Cl2I2Ta (space group Immm, #71) (+4.5% shear strain between [010] and [100]) was studied in r2SCAN+D3(BJ), where its elastic strain energy equals 1.455 meV/atom and its shearing stress equals 0.335 GPa.

Within PET-OMAD-S (machine-learned potential), MoSi6W2 (space group C222, #21) (+1% biaxial strain in the (001) plane) is found to have an elastic strain energy of 3.014 meV/atom and an average in-plane stress (tensile positive) of 3.563 GPa.

14H-CSi (+0.8% biaxial strain in the (0001) plane) was studied in Tersoff (force field), where its elastic strain energy equals 2.409 meV/atom and its average in-plane stress (tensile positive) equals 4.702 GPa.

Within CHGNet 0.3.0 (machine-learned potential), CsLaNF (space group R3m) (+3% uniaxial strain along [11-20]) is found to have an elastic strain energy of 3.276 meV/atom and a σ (uniaxial, tension positive) of 1.339 GPa.